{"compound": "(101) surface of α-cristobalite SiO2 with 4.9 Q³ silanols/nm²", "system": "band of the bend of OH bonded to Si (one mode per cell) at the reacting site after the step O-H* + Hf(OEt)4 → O-Hf(OEt)3* + EtOH, simulation cell of 1.6 nm²", "method": "DFT (PBEsol)", "remark": "not checked against measurements; the product may have lower forms", "infrared intensity per cell for polarization perpendicular to the surface [km/mol]": 0.0}